DFT results

- Ag3Li4RbCl12 in Im-3: DFT (r2SCAN) Drude plasma energy ħΩ_p 0.29 eV, Fermi velocity vF (rms) 0.25 ×10⁵ m/s, ρ·λ 156 ×10⁻¹⁶ Ω m², spin polarization of the current 100 %
- CaNi2Ge in Pmmn: DFT (r2SCAN) Drude plasma energy ħΩ_p 4.12 eV, Fermi velocity vF (rms) 5.14 ×10⁵ m/s, ρ·λ 16.6 ×10⁻¹⁶ Ω m², minimum unscreened plasma frequency 1.37 eV, Drude plasma energy (maximum over directions) 5.09 eV, ρλ product along the best axis 10.7 ×10⁻¹⁶ Ω m²